Simulation summary

compound & case & method & remark & infrared (IR) absorption intensity lost per simulation cell, as for one line of the same height [km/mol] \\
\hline
a-SiO$_2$ (4.1 OH/nm²) & loss peak (mostly the bend of OH bonded to Hf and Si) in the infrared difference spectrum (after less before, reacting groups only, field normal to the surface, 20 cm-1 line width) of the step O-H* + O-Hf(OH)3* → (O)2Hf(OH)2* + H2O (earlier: HfCl4 binds at O-H and loses Cl as HCl, then H2O replaces the grafted group's Cl with OH, releasing HCl (three times)), 1.5 nm² surface cell & r2SCAN+rVV10 & not checked against measurements; one small patch, and a learned potential made the glass; the product may have lower forms & 100 \\